O_i near the a-HfO₂/a-SiO₂ interface, 2.1 Å into the amorphous HfO2 from interface 2, bonded to 1 Hf + 1 Si at charge 0, bonded to 2 Hf + 1 Si at charge -2 / HSE06 (remark: one site in one model; its depth differs with its charge) / integrated spin density in charge state -2 0.00 μB / distance from the O atom to its nearest bonded neighbor, Si, in the -2 charge state 1.616 Å / intrinsic atomic orbital charge, O atom, q = -2 -0.85 e
the (44-81) twin boundary in WC-type TaN / PBEsol + Landauer transport (remark: the same calculation in r2SCAN missed its lab check on pure metals' clean boundaries; a lower structure may exist; sensitive to the cell, as the crystal has few channels) / specific resistance (resistance × area) 63.9 fΩ m² / mean electron reflectivity 74.3 % / conductance per area from the Landauer formula 0.01163 ×10¹⁵ S/m²
gaseous YCl3(thf), name: trichloro(tetrahydrofuran)yttrium / binary-encounter-Bethe (BEB) theory on Hartree-Fock orbitals with an ωB97M-V threshold (remark: not checked against measurements) / total ionisation cross section σ_ion for 100 eV electrons 22.9 Å² / total ionisation cross section σ_ion for 200 eV electrons 18.2 Å² / total ionisation cross section σ_ion for 500 eV electrons 10.7 Å² / total ionisation cross section σ_ion for 1000 eV electrons 6.46 Å²
reaction Ni(Me-amd)2(g) + 7 CH3CH(CH3)OH(g) → Ni(s) + 7 CH3C(CH3)O(g) + 2 N2(g) + 8 CH4(g), Me-amd: N,N'-dimethylacetamidinate / r2SCAN+rVV10//rev-vdW-DF2 (remark: this method missed its lab check, putting depositions too far uphill) / reaction energy without zero-point or thermal corrections -1.72 eV / Gibbs reaction energy at 200 °C, all gases at 1 bar each -9.32 eV / Gibbs reaction energy at 300 °C, all gases at 1 bar each -10.68 eV / Gibbs reaction energy at 400 °C, all gases at 1 bar each -12.03 eV
second transition state in the aqueous cleavage of the Si-C bond of Si(OH)2F-CH2SiH3 (a cluster model of SiC or SiCO) by NH2O⁻, 3 further explicit waters, etchant at 1 mol/L, associative path; at this point: Si-O forms / B3LYP-D4/C-PCM / Si-C bond distance (bond to the leaving group) 1.920 Å / unsigned wavenumber of the imaginary mode 86 cm^-1 / length of the partially formed Si-O bond 2.283 Å / angle of the bond being formed to the leaving-group bond 175 °
Se at the S site of monolayer GeS in its puckered, phosphorene-type phase (free-standing) / HSE06 (remark: such sites, shapes and spins missed their lab check) / net spin magnetic moment (q = 0) 0.0 μB / nearest-neighbour Se–Ge distance in charge state 0 2.54 Å / Bader charge on Se (q = 0) -0.73 e / net spin magnetic moment (q = -1) 1 μB / nearest-neighbour Se–Ge distance in charge state -1 2.49 Å / Bader charge on Se (q = -1) -0.75 e
SiN(CH₃)₂(ads) + H(ads) → HN(CH₃)₂(ads) + Si(ads) on Co/Si-terminated CoSi₂(110) / harmonic transition-state theory on RPBE//rev-vdW-DF2 (remark: the saddle is only one stage's, and another may be higher; DFT didn't follow the whole path) / lg(k_f/s⁻¹) at 200 °C, site-normalised, unit coverages 1.4 / lg(k_f/s⁻¹) at 300 °C, site-normalised, unit coverages 3.4 / lg(k_f/s⁻¹) at 400 °C, site-normalised, unit coverages 4.9 / log10 of the backward rate constant in site⁻¹ s⁻¹ at 300 °C and unit coverages 9.3
rutile (TiO₂), Hg(Ti), charge -1, spin 1/2, about Ci symmetry, nucleus: O with 2 Ti at 1.93 to 1.94 Å and 1 Hg at 2.13 Å, 2.13 Å from the atom with the most spin, mean of 2 alike / r2SCAN on HSE06 geometries (remark: this charge is never the stable one) / oxygen-17 quadrupole coupling constant (QCC) -6.33 MHz / ∫(ρ↑ − ρ↓) dV over the atom's Voronoi cell 0.209 electrons
amorphous In-Ga-O with In:Ga = 3:1, O atom (bonded to 2 In and 1 Ga; 2.52 Å from the defect) at an O vacancy (charge +2; the missing O was bonded to 3 In and 1 Ga; nearest metals In at 2.1 Å, In at 2.2 Å, In at 2.6 Å, Ga at 2.6 Å and In at 3.6 Å) / LAK on r2SCAN geometries (remark: such values missed their lab check; a learned potential made the glass) / ¹⁷O QCC (C_Q) 5.49 MHz
the reaction cyclo[CCCH2CH2CCHCH2CH]* + O* → cyclo[CCCH2CH2CCCH2CH]* + OH* on Ir(100) / rev-vdW-DF2 / r(C···H) of the scissile bond in the transition structure 1.46 Å / TS H···O distance (bond formation) 1.26 Å / imaginary frequency of the transition state (magnitude, rigid slab) 1826 cm^-1 / net charge on the adsorbate at the saddle point (Bader partitioning) -1.15 e / ZPE correction to E_a,fwd -0.16 eV
the aqueous cleavage of the Ge-O bond of Ge(OH)3-OGe(OH)3 (a cluster model of GeO2) by F⁻, no further explicit waters, etchant at 1 mol/L, associative path / B3LYP-D4/C-PCM (remark: this method missed its lab check; the vibrations don't confirm a saddle; with so few waters the barrier may be far off) / increase in Gibbs energy at 25 °C across the pair of points setting the barrier in ωB97M-V 50.8 kJ/mol
transition state of the gas-phase protolysis Ir(acac)(CO)2 + PH3 → Ir(PH2)(CO)2 + Hacac, singlet path; Hacac: acetylacetone (enol), acac: acetylacetonate / ωB97X-D3(BJ) / imag. freq. (abs. value) 1221 cm^-1 / net Hirshfeld charge on the first reactant moiety -0.13 e
wurtzite GaN, nearest-neighbor In(Ga)–Mn(Ga) pair, charge +2, spin 1, about C1 symmetry, nucleus: Ga with 4 N at 1.92 to 2.05 Å, 3.21 Å from the atom with the most spin / PBEsol on HSE06 geometries / ⁶⁹Ga quadrupolar coupling constant C_Q 29.9 MHz / ∫(ρ↑ − ρ↓) dV over the atom's Voronoi cell 0.010 electrons
4H-SiC (P63mc), B on C's site next to Si on C's site, 4H polytype, charge +1, on the C site with 4 Si at 1.89 Å, atom: C with 4 Si at 1.89 to 1.91 Å, 3.3 Å from the defect / HSE06 ΔSCF on r2SCAN geometries (remark: such values missed their lab check) / ΔE_B(C 1s) relative to the same site in the perfect lattice 0.52 eV / C 1s XPS chemical shift vs. the mean of all carbon sites in the defect-free crystal 0.55 eV
restructured form of adsorbate-free C54-TiSi₂(001) after adsorbing 11.5 Br per nm², 1.57 nm² cell / r2SCAN+rVV10 (remark: a rebuilt layer, which a real surface needn't reach; from a provisional projection) / back-bond strength as mean ICOHP before modification, Ti–Si bonds that stay intact at surface Ti bonding to 1 added Br -1.76 eV / mean ICOHP of the intact Ti–Si back bonds after modification, for surface Ti bonded to 1 added Br -1.63 eV
gas-phase dissociative electron attachment e⁻ + SeH(hmds) → Se(hmds)⁻ + H, hmds: bis(trimethylsilyl)amido / ωB97M-V//ωB97X-D3(BJ) (remark: not checked against measurements) / thermodynamic energy threshold E_thr at 0 K 0.85 eV
(0001)-oriented wurtzite-phase ZnO, surface-hydroxylated to 5.6 bridging OH groups/nm², surface O atom (bonded to H and 2 Zn; accepting an H bond from O; 0.2 Å above the adsorbate-free surface's top heavy atom) beside the adsorbed product of the step O-H* + In(NMe2)3 → O-In(NMe2)2* + HNMe2, coverage 0.92 per nm² / r2SCAN+rVV10 (remark: the slab has an unscreened polarization field; the product may have lower forms) / length of the O–H bond 0.96 Å / length of the O–Zn bond 2.07 Å / acceptor···H separation in the H bond accepted from O–H 1.95 Å
crystalline CoCl₂ (R-3m), etch reaction CoCl2(s) + 2 H2O(g) → Co(OH)2(g) + 2 HCl(g) / r2SCAN+rVV10 / net reaction energy per atom removed 3.96 eV
MgAl2O4 spinel (Fd-3m), K on Al's site / HSE06 / nearest-neighbour K–O distance, charge state -1 2.26 Å / K dopant offset from the lattice site at q = -1 0.12 Å / nearest-neighbour K–O distance, charge state -2 2.33 Å / K dopant offset from the lattice site at q = -2 0.01 Å
clean Cu(100) surface, F atom (bonded to 2 Cu of the surface; F-surface Cu 2.01 Å) of reacted SF6 (split into F3S (with no bond to the surface) and 3 × F (on Cu)), coverage 0.99 per nm² / r2SCAN ΔSCF on r2SCAN+rVV10 geometries (remark: its lab check passed, but had no case like this; other products may be lower) / E_B(F 1s) (E_F = 0, calibrated to one experimental line) 683.03 eV
hydroxylated (101) face of α-cristobalite SiO₂ with 4.9 OH nm⁻² present as single silanols, band of the bend of OH bonded to Si (mixed with the Si-O stretch of OH bonded to Si; one mode per cell) at the reacting site before the step O-Hf(OMe)3* + H2S → O-Hf(OMe)2(SH)* + MeOH (earlier: Hf(OMe)4 monomer binds at O-H and loses OMe as MeOH), 1.6 nm² cell / PBEsol (remark: not checked against measurements) / surface-normal component of the infrared intensity per cell 2.6 km/mol
single gold adatom supported on monolayer PtSe₂ in the 1T phase, unreacted with the surface / PBEsol (remark: the same calculation in r2SCAN+rVV10 missed its lab check) / adsorption energy relative to the isolated gas-phase atom (positive = exothermic) 1.70 eV
zinc-blende SiGe, Pd(Si), an ordered alloy, charge +1, spin 1/2, about C3v symmetry, nucleus: Ge with 4 Si at 2.40 to 2.41 Å, 7.96 Å from the atom with the most spin, mean of 3 alike / HSE06 (remark: sensitive to the k-mesh; the isotropic part lacks core polarization) / isotropic hyperfine coupling A_iso of the ⁷³Ge nucleus -2.94 MHz / ⁷³Ge dipolar hyperfine constant T (A∥ = a_iso + 2T) -0.75 MHz
beta-Si₃N₄, nearest-neighbor Si(N)–Si(N) pair, in its lowest form at each charge / r²SCAN (remark: the pair may not be bound; not checked against measurements) / ε(2+/0) − E_v 0.53 eV / ∂(ε(+2/0) − E_VBM)/∂P -1 meV/GPa / pressure coefficient of E_C − ε(+2/0) 15 meV/GPa
isolated slab with 6 metal-atom layers built from bulk P42/nmc HfO₂ in the (001) orientation, indexed on a 3.6 × 3.6 × 5.2 Å cell, with 2 H2O taken up on each face per 25 Å² cell / r2SCAN+rVV10 (remark: not checked against measurements; the film left that phase as it relaxed, and what it became depends on the search) / separation of cation layers 1 and 2 (layer 1 outermost, mean of the two faces) 2.668 Å / separation of cation layers 2 and 3 (layer 1 outermost, mean of the two faces) 2.653 Å / separation of cation layers 3 and 4 (layer 1 outermost, mean of the two faces) 2.654 Å
amorphous GeSe2, reaction Se-Se + H2S → Se-SH + H-Se of one molecule with one Se-Se bond, at one 2.34 Å bond picked for a low transition state and for a low product, with the attacked Se bonded to 1 Se and 1 Ge, and the leaving Se to 1 Se and 1 Ge at an angle of 101° to the bond / rev-vdW-DF2 on r2SCAN+rVV10 geometries (remark: barely checked against measurements; a learned potential made the glass; other bonds change too; probably about 0.2 eV too low, to judge by coupled cluster on molecules; a higher saddle may lie on the way; counted from a lower form of the glass) / transition state energy E_TS (referenced to the free gas and pristine glass) 0.60 eV
2H-AlN, nearest-neighbor Ge(Al)–Mg(Al) pair, charge +1, spin 1/2, about Cs symmetry, nucleus: Ge with 4 N at 1.85 to 1.88 Å, part of the defect, 4.95 Å from the atom with the most spin / DD-PBE0 on HSE06 geometries (remark: the isotropic part lacks core polarization) / isotropic hyperfine coupling A_iso of the ⁷³Ge nucleus 0.38 MHz / ⁷³Ge dipolar hyperfine constant T (A∥ = a_iso + 2T) -0.12 MHz
bare amorphous Al₂O₃ substrate, S atom (in C2H5S; bonded to C, and to Al of the surface) of reacted EtSH (split into C2H5S (on Al) and H (on O)), coverage 0.90 per nm² / r2SCAN on r2SCAN+rVV10 geometries (remark: one small patch, and a learned potential made the glass; other products may be lower) / ground-state q_Bader(S) -0.81 e / net Bader charge of the core-ionized sulfur atom, core-hole charge included -0.40 e / gain in QTAIM electron population of the adsorbate due to the core hole (exaggerates the charge transfer) 0.16
amorphous In-Ga oxide (In:Ga = 1:2), O atom (bonded to 2 In and 2 Ga at 2.06 to 2.23 Å), defect-free, quenched sample 5 / HSE06 on r2SCAN geometries (remark: such values missed their lab check; a learned potential made the glass) / ¹⁷O QCC (C_Q) 2.54 MHz
C-type Y₂O₃, nearest-neighbor Zr(Y)–Zr(Y) pair, charge -1, spin 1/2, on the Y site with 6 O at a mean 2.28 Å and the Y site with 6 O at a mean 2.28 Å, about C1 symmetry, nucleus: Y with 6 O at 2.25 to 2.36 Å, 3.76 Å from the atom with the most spin / PBEsol on HSE06 geometries (remark: hardly checked against measurements for such a metal; the isotropic part lacks core polarization) / isotropic part of the ⁸⁹Y hyperfine tensor -5.29 MHz / ⁸⁹Y dipolar hyperfine coupling constant T (A∥ = A_iso + 2T) -1.47 MHz
tetragonal perovskite BaTiO₃, vanadium substitutional on Ba, in the growth that favours it most, with chemical potentials relative to the elements of -0.06 eV for V and -2.11 eV for Ba / r2SCAN with HSE06 band edges (remark: the perfect host is probably unstable at 0 K; not checked against measurements) / E_f(q = +3, E_F = E_VBM) -5.51 eV / E_f(q = +2, E_F = E_VBM) -3.47 eV / E_f(q = +1, E_F = E_VBM) -1.66 eV / E_f(q = 0, E_F = E_VBM) 1.47 eV / defect formation energy E^f for a mid-gap Fermi level -0.55 eV
bare monoclinic WO3(001), band of the symmetric Hf-Cl stretch of Cl bonded to Hf (one mode per cell) at the reacting site after the step HfCl4 → HfCl3* + Cl*, 1.1 nm² cell / rev-vdW-DF2 (remark: not checked against measurements; the product may have lower forms; less sure, as it couples to atoms that were held) / surface-normal component of the infrared intensity per cell 28 km/mol